According to PET-OMat-S (machine-learned potential), Sn5Ge4Si3 in P3m1 has a lowest zone-center optical phonon frequency (negative if imaginary) of 26.49 cm-1. According to TM, TlRuCrO6 in P-31m (remark: doubtful: it includes the strain energy of another functional's geometry) has a relative energy E_rel (reference: P312 ordering) of 6.692 meV/atom. According to DFT-r2SCAN, Ta3Co4Ge4 in Immm has a K0 of 220 GPa. According to PET-OMat-S (machine-learned potential), rhombohedral Ag3NbS3Se in R3m has a K0 of 24 GPa. According to DFT-r2SCAN, hexagonal Ba6AlSnSb in P-6 has an average volume per atom of 43.6 Å^3/atom. At the DFT-PBEsol level, tetragonal Lu3O4Br in P4/mmm (remark: doubtful: the cell is unstable against strain in DFT) shows a c11 of 193.5 GPa, a c12 of 74.45 GPa, a c13 of 19.21 GPa, a c33 of 91.83 GPa and a c44 of -12.40 GPa. According to DFT-r2SCAN, trigonal Au3Ag4Cu2Bi3 in P3m1 (same cell size and shape as Au3Ag4Cu2Sn3) has a mean nearest-neighbour distance of 2.761 Å and an avg. NN distance at the Bi site (12 neighbors) of 3.056 Å. According to LAK, trigonal Ti3Co2Cu in P-3m1 (remark: doubtful: it includes the strain energy of another functional's geometry) has a formation energy from the elements of -0.24 eV/atom. According to DFT-r2SCAN, UNiP2 in P4/nmm (+0.5% biaxial strain in the (001) plane) has a net spin moment of 0.35 Bohr magnetons per atom. At the DFT-r2SCAN level, orthorhombic Ba2ZnO3 in Immm (+2% uniaxial deformation along [100]) shows an energy relative to the unstrained structure of 1.849 meV/atom and a σ_uniaxial (tensile > 0) of 1.850 GPa. At the MS0 level, trigonal Mn2Pt5Co in P3m1 (+3% (0001) biaxial strain) shows a N(E) within ~0.2 eV of EF of 0.825 states/eV per atom, a DOS spin polarization near EF of 36.40 % and a maximum spin magnetic moment on a single atom of 3.994 μ_B. At the DFT-r2SCAN level, LiLu2NbO6 in P21/c (+1.6% biaxial strain in the (010) plane) shows an average electron effective mass of 1.45 m_0. At the HSEsol level, tetragonal Ca2Ni2O5 in P4/mmm ((110) plane strained biaxially by +3.6%, remaining dimensions unchanged) shows an energy relative to the unstrained structure of 30.80 meV/atom and a ⟨σ∥⟩ (tension positive) of 12.00 GPa. According to SevenNet-0 (machine-learned potential), tetragonal YMnCuAs2 in I-4m2 (remark: not the ground state; without LO-TO splitting) has an ω_max(Γ) of 209 cm-1. At the GW (G0W0 from HSE06) level, tetragonal MgZn2HgS4 in I-4 shows a theoretical energy gap of 3.08 eV. According to DFT-r2SCAN, CsHgTlCl6 in P312 (remark: doubtful) has a directionally averaged hole effective mass (harmonic mean) of 4.684 m_0.